Calculated properties

amorphous In-Zn mixed oxide with a molar In-to-Zn ratio of 1:5, Zn atom (bonded to 4 O; 3.32 Å from the defect) at an O vacancy holding one H (charge -1; as H on metal; the missing O was bonded to 2 In and 2 Zn; nearest metals Zn at 1.8 Å, Zn at 2.0 Å, In at 2.3 Å, In at 2.7 Å and Zn at 3.4 Å) by LAK on r2SCAN geometries (remark: such values missed their lab check; a learned potential made the glass; it may ionize in a larger cell; metals trap two of the electrons, and in HSE06 such forms are almost never as stable as charge +1) → C_Q(⁶⁷Zn) 31.5 MHz
amorphous Ga-Zn oxide (Ga:Zn = 1:5), Zn atom (bonded to 4 O; 3.97 Å from the defect) at an O vacancy holding one H (charge -1; as H on metal; the missing O was bonded to 2 Ga and 1 Zn; nearest metals Ga at 1.4 Å, Ga at 1.6 Å, Zn at 1.7 Å, Zn at 3.2 Å and Zn at 3.3 Å) by r2SCAN meta-GGA (remark: such values missed their lab check; a learned potential made the glass; it may ionize in a larger cell; metals trap two of the electrons, and in HSE06 such forms are almost never as stable as charge +1) → C_Q(⁶⁷Zn) 20.1 MHz, electric field gradient asymmetry parameter 0.59
amorphous Ga-Zn mixed oxide with a molar Ga-to-Zn ratio of 1:2, Zn atom (bonded to 3 O; to 4 O without the defect; 1.71 Å from the defect) at an O vacancy (charge 0; the missing O was bonded to 1 Ga and 3 Zn; nearest metals Zn at 1.6 Å, Zn at 1.7 Å, Ga at 1.8 Å, Zn at 2.3 Å and Zn at 3.5 Å) by HSE06 on r2SCAN geometries (remark: such values missed their lab check; a learned potential made the glass) → C_Q(⁶⁷Zn) -20.0 MHz
amorphous In-Zn mixed oxide with a molar In-to-Zn ratio of 1:3, Zn atom (bonded to 5 O; 3.04 Å from the defect) at an O vacancy holding two H (charge +2; as one H on metal and a hydroxyl; the missing O was bonded to 1 In and 3 Zn; nearest metals In at 1.9 Å, Zn at 2.2 Å, Zn at 2.2 Å, Zn at 2.3 Å and In at 3.3 Å) by HSE06 on r2SCAN geometries (remark: such values missed their lab check; a learned potential made the glass) → C_Q(⁶⁷Zn) -15.2 MHz